DFT results

## the gas-phase oxidative addition Rh(C2H4)Cp + HF → RhH(C2H4)CpF
PBE0-D3(BJ)//ωB97X-D3(BJ) results
remark: the same calculation in ωB97M-V missed its lab check on transition metals' reaction enthalpies
reaction enthalpy at 298 K: -45.6 kJ/mol

## amorphous phase of In-Ga-Zn-O with 3:1:1 cation stoichiometry, H atom (of a hydroxyl; nearest O at 0.975 and 2.01 Å; its O has In at 2.10 Å (which has 5 O), Zn at 2.24 Å (4 O), In at 2.28 Å (6 O)) at interstitial H (charge -1; as a hydroxyl; nearest metals Ga at 2.5 Å, In at 2.6 Å, In at 2.7 Å, Zn at 2.8 Å and In at 2.8 Å)
r2SCAN meta-GGA results
remark: such values missed their lab check, which had only other elements; a learned potential made the glass; it may ionize in a larger cell; metals trap two of the electrons, and in HSE06 such forms are almost never as stable as charge +1
quadrupole coupling C_Q of ²H: 0.261 MHz
field-gradient asymmetry η: 0.01

## amorphous phase of In-Ga-Zn-O with 3:1:2 cation stoichiometry, O atom (bonded to 1 In and 2 Zn; 3.50 Å from the defect) at an O vacancy (charge 0; the missing O was bonded to 3 In and 1 Ga; nearest metals In at 1.9 Å, In at 2.1 Å, In at 2.3 Å, Ga at 2.9 Å and Zn at 3.3 Å)
r2SCAN meta-GGA results
remark: such values missed their lab check; a learned potential made the glass
quadrupole coupling C_Q of ¹⁷O: 4.31 MHz
field-gradient asymmetry η: 0.56

## the reaction MoOCl3* → MoCl3* + O* on Mo(110) precovered with 10.7 CO per nm², 1.12 nm² cell
r2SCAN+rVV10//rev-vdW-DF2 results
remark: the same calculation in rev-vdW-DF2 missed its lab check on clean surfaces' barriers; the saddle has no imaginary mode on a rigid slab; an earlier saddle may be higher; the top lies below the separated reactants or products
energy of the transition state relative to the gas-phase reactant: -1.48 eV
energy of the transition state less that on the clean surface, both relative to the gas: 3.71 eV